First-principles data

| compound | method | remark | result |
|---|---|---|---|
| face-centered cubic aluminum(110) on top of orthorhombic germanium selenide (001), fit 3 | r²SCAN+rVV10 | this method failed a lab check: work of separation | work of separation 0.850 J/m² |
| rhombohedral In$_6$WO$_{12}$(0001) with a hexagonal carbon(0001) overlayer | r²SCAN+rVV10 with HSE06 band edges | this method failed a lab check: a barrier's change between two metals on one substrate | electron barrier 0.393 eV; hole barrier 3.33 eV |